With GGA-PBEsol, we obtain for Sn substituting for Sb (site 4 of 4) in Ga5Al2Sb7 (I-4m2) (7.14% Sn) (remark: doubtful) a total spin moment ms of the cell of 0.406 μ_B and a maximum site-projected spin moment of 0.057 μ_B.
Calculations on Bi substituting for Ti in LiNbO3-type MgTiO3 (R3c) (1 in 8) with GGA-PBEsol yield a total spin moment ms of the cell of 0.998 μ_B and a maximum site-projected spin moment of 0.170 μ_B.